According to r2SCAN, an antifluorite Ir₂P(111) slab (d_slab = 12.9 Å) (remark: doubtful: it includes the strain energy of another functional's geometry) has a surface energy of 2.1 J/m².